Simulation summary

[r2SCAN meta-GGA] RbGd2H2S2 (space group R-3m), (01-18) surface: workfunction = 2.1 eV
[r2SCAN meta-GGA] PbScS2 (space group R-3m): atomic volume = 25 Å3/atom
[r2SCAN meta-GGA] LiMnPd14S16 (space group Cm, No. 8) (remark: the magnetic order is undecided): maximum magnetic moment on an individual atom = 3.75 Bohr magnetons, saturation magnetization = 0.09 T, energy of the lowest non-ferromagnetic order relative to the ferromagnetic state = 3 meV per magnetic atom
[r2SCAN meta-GGA] FeWN2 (space group P63mc): shear modulus = 116 GPa, elastic modulus (E) = 307 GPa
[r2SCAN meta-GGA] TlSe2 (space group I4/mcm): E_compound − E_competing phases = 46 meV/atom, electronic density of states at the Fermi level N(EF) = 0.81 per eV per atom
[a constant relaxation time in r2SCAN with spin-orbit coupling] Hf5Ir2Cu3AlSn4 (space group P1), temperature: 300, doping: 20: S (n-type, 10²⁰ cm⁻³, 300 K, constant τ) = -140 μV/K, thermopower at 300 K for hole doping of 10²⁰ cm⁻³ within the constant scattering time approximation = 216 μV/K
[r2SCAN meta-GGA] FeGeSi30 (space group P1, No. 1), (111) slab, no spin (remark: may be polar): specific surface energy = 1.5 J/m^2
[r2SCAN meta-GGA] LiLu2CuSe4 (space group P21/c, No. 14): net spin moment = 0.0 μB/atom